Simulation summary

r²SCAN gives Sc2TaVO8 (I-4) (-3% biaxial strain in the (001) plane, other dimensions held) (remark: doubtful) a strain energy per atom of 31.62 meV atom⁻¹. GGA-PBE predicts that ordered Mg0.5Zn0.5O (P3m1, no. 156) (uniaxially strained by +3.6% along [0001], zero transverse strain) has a strain energy per atom of 8.171 meV atom⁻¹ and a σ (uniaxial, tension positive) of 6.267 GPa.